Computed values

When HPrSn (No. 63) is calculated with HSE (remark: 4f levels left out), the calculated energy band gap is 0.00 eV.

When Hf2N4Zr (No. 12) is calculated with r2SCANh, the formation energy is -1.87 eV per atom.

We ran the study of adsorption in HSE06+D4 (starting from r2SCAN's structures) on the AgAl3As2Se2 (001) surface (No. 115) and found that its H adsorption energy (HSE06+D4) is 1.61 eV.

When the Co3Mg2Si (10-11) surface (No. 194) is calculated with r²SCAN, the surface energy σ is 1.83 J/m2.

When AlTi2 (No. 140) is calculated with r²SCAN, the volume per atom is 17.4 Å^3/atom.

We ran r²SCAN on the CrReTa2 (111) surface (No. 225) (no spin) and found that its E_vac − EF is 3.88 eV.

When Ni3Si2 (No. 63) is calculated with GGA-PBEsol, the density is 6.96 g/cm^3, the energy relative to competing phases is 3 meV per atom and the electronic density of states at the Fermi level N(EF) is 0.31 per eV per atom. As measured, Ni3Si2 (orthorhombic, Cmc21) has a density of 6.71 g/cm³ (calculated from X-ray lattice constants).

When CoGa7In8Sb16 (No. 121) is calculated with r2SCANh, the calculated energy band gap is 0.00 eV.

When beta-CrPO4 (Cmcm) is calculated with r2SCAN+U, the shear modulus G is 89 GPa and the Young's modulus E is 219 GPa.

We ran r²SCAN on Si2TaZr2 (No. 127) and found that its DFT-r2SCAN adsorption energy of atomic hydrogen is -1.44 eV, its r²SCAN adsorption energy of OH is -2.543 eV and its r²SCAN adsorption energy difference ΔE_H − ΔE_OH is 1.11 eV.

We ran band alignment (HSE06, as a correction to r2SCAN) on the (101) surface of tantalum borate (TaBO4) (No. 141) and found that its ΔEc relative to InP (HSE06) is 1.27 eV, its HSE06 valence band offset (hole barrier) from InP is 2.63 eV and its HSE06 limiting barrier height from InP at the most stable surface is 1.27 eV.

When a neutral Ag vacancy in AgAlSSe (No. 9) (Ag-rich) is calculated with r2SCAN+rVV10, the E_f is 1.05 eV.